DFT results

| formula | space group | case | functional | remark | result |
|---|---|---|---|---|---|
| CaCdO$_2$ | #166 | - | DFT (LDA) | - | elastic Debye temperature 455.6 K |
| TiAgSn | #216 | - | hybrid DFT (HSE06) | not the ground state; without LO-TO splitting | highest zone-center phonon 297 cm⁻¹ |
| TaPd | #123 | - | DFT (PBEsol) | - | elastic constant C13 163.6 GPa; elastic constant C33 370.0 GPa; elastic constant C44 129.1 GPa; Drude plasma energy (mean over directions) 6.555 eV; Drude plasma energy (in the basal plane) 6.570 eV; Drude plasma energy (along c) 6.527 eV |
| CsRbK$_2$S$_2$ | #99 | - | DFT (PBEsol) | - | formation energy -1.05 eV per atom |
| CaCu2 | Imma | - | PET-OMat-S (machine-learned potential) | - | shear modulus (Hill average) 25.34 GPa; Young's modulus (Hill average) 66.27 GPa; Poisson's ratio (Hill average) 0.307; longitudinal speed of sound in a polycrystal 4.274 km/s; transverse speed of sound in a polycrystal 2.254 km/s; elastic Debye temperature 283.4 K |
| MgB$_2$GeN$_4$ | #121 | under uniaxial strain of -1.2% in the [100] direction | GW (G0W0 from HSE06) | - | theoretical band gap 4.76 eV |
| Hf2PdNi3Al2 | P-4m2 | - | PET-OMat-S (machine-learned potential) | - | lowest optical phonon at the zone centre (negative if imaginary) 44.81 cm⁻¹ |
| BSi2P | I-42d | - | TPSSh | - | theoretical smallest direct gap 0.844 eV |
| BaAu$_2$Ga | #166 | - | DFT (r2SCAN) | - | formation energy -0.61 eV per atom |
| Rb$_2$LaBiSe$_4$ | #10 | - | r2SCAN+D3(BJ)-ATM | - | mean electronic relative permittivity 6.082; long-wavelength refractive index (mean over directions) 2.466 |
| YCu3Ga2 | Cmmm | - | PET-MAD-S 1.6 (machine-learned potential) | - | bulk modulus 105 GPa |
| MgSc$_2$Zr | #123 | - | SOGGA | - | theoretical band gap 0.00 eV |